DFT results

We ran ωB97M-V//r2SCAN+rVV10 on the etch step *Hf + *OH + HBr(g) → *Hf-Br + H2O(g) (HBr turning OH into H2O; once the site has reacted with 1 HBr) on clean (1̄11) facet of m-HfO₂ (1.31 nm² surface cell) (remark: not checked against measurements) and found that its adsorption energy E_ads prior to reaction, with negative values for exothermic adsorption is -0.48 eV and its final-state energy before desorption, relative to the separated reactants is -0.82 eV. When the reaction Si3H8(g) → SiH(SiH3)2* + H* (dissociative adsorption) at the two atoms of one dimer (bare Ge and bare Ge) on clean Si(001)-2×1 (2.36 nm² cell) is calculated with HSE06-D3(BJ)//r2SCAN+rVV10 (remark: not checked against measurements), the E_ads of the unreacted molecule (negative = bound) is -1.04 eV and the reaction energy from separated reactants to product is -2.48 eV. We ran rev-vdW-DF2//r2SCAN+rVV10 on the reaction Si-H* + Si2H6 → Si-SiH3* + SiH4 (ligand exchange on a hydrogen-ended surface) on Si(100)-(2×1):H (one H per dimer atom) (1.18 nm² supercell) (remark: not checked against measurements) and found that its binding energy of the reactant to the surface (negative if bound) is -0.40 eV, its ΔE_rxn (separated reactants → separated products) is -0.34 eV, its reaction energy ΔE from non-interacting reactants to adsorbed products, desorption not included is -0.51 eV and its E_des of the gas-phase product is 0.17 eV. When the reaction N-H* + Hf(NEtMe)4 → N-Hf(NEtMe)3* + HNEtMe (first ligand exchange) on β-Si₃N₄(0001) bearing 6.0 NH₂ groups and 6.0 NH groups per nm² (1.50 nm² surface cell) is calculated with RPBE//r2SCAN+rVV10 (remark: not checked against measurements), the E_ads of the unreacted molecule (negative = bound) is 0.64 eV, the ΔE_rxn from the separated reactants to the separated products is 0.56 eV, the energy change from the separated reactants to the separated products, at the energetically preferred site found is 0.72 eV and the product-complex energy relative to the separated reactants (products adsorbed, not yet desorbed) is 2.13 eV. We ran HSE06-D3(BJ)//r2SCAN+rVV10 with a CCSD(T) cluster correction on the etch step (*O)2SiF2 + H2O(g) → (*O)SiF2(OH) + *OH (H2O breaking the Si-O back bond) on a-SiO₂ with a surface fluorine concentration of 4.1 at./nm² (at the Si atom initially bonded to two F (1.56, 1.58 Å) and two O (1.60, 1.61 Å), 1.61 Å bond cleaved, 1.45 nm² surface cell) (remark: not checked against measurements; one patch of a glass that a learned potential made; one site of one small amorphous model; the surface is metastable, as it has a lower form) and found that its adsorption energy ΔE_ads of the unreacted species (more negative = more strongly bound) is -0.28 eV and its product energy relative to the separated reactants is -0.01 eV. When the reaction N-H* + ZrCp(NMe2)3 → N-Zr(C5H5)(NMe2)2* + HNMe2 (first ligand exchange) on NH₂/H-terminated AlN(101̄0), with one NH₂ per surface Al and one H per surface N (0.93 nm² surface cell) is calculated with RPBE//r2SCAN+rVV10 (remark: not checked against measurements), the E_ads of the unreacted molecule (negative = bound) is 0.56 eV, the ΔE_rxn from the separated reactants to the separated products is 0.80 eV, the energy change from the separated reactants to the separated products, at the energetically preferred site found is 0.90 eV and the product-complex energy relative to the separated reactants (products adsorbed, not yet desorbed) is 2.39 eV. We ran r2SCAN+rVV10 on the reaction NH3(g) + H* → NH2* + H2(g) (exchange with a surface group; the two bonds swap partners) at a surface Si atom at a step's edge on H-passivated 4H-SiC(0001̄) surface with bilayer steps (2.62 nm² surface cell) (remark: not checked against measurements) and found that its E_ads of the unreacted molecule (negative = bound) is -0.21 eV, its ΔE_rxn from the separated reactants to the separated products is -0.38 eV, its product-complex energy relative to the separated reactants (products adsorbed, not yet desorbed) is -0.43 eV and its desorption energy of the gas-phase product is 0.05 eV. We ran rev-vdW-DF2//r2SCAN+rVV10 on the etch step (*Ge)2(*GeCl)GeCl + MeOH(g) → (*Ge)2(*GeCl)Ge(OCH3) + HCl(g) (MeOH replacing Cl) on Ge(100)-(2×1):Cl with one Cl per dimer atom (1.28 nm² surface cell) (remark: not checked against measurements) and found that its adsorption energy ΔE_ads of the unreacted species (more negative = more strongly bound) is -0.37 eV, its ΔE (separated reactants → separated products) is 0.42 eV, its adsorbed product complex energy with respect to the isolated reactants is 0.19 eV and its desorption energy E_des of the volatile product is 0.23 eV.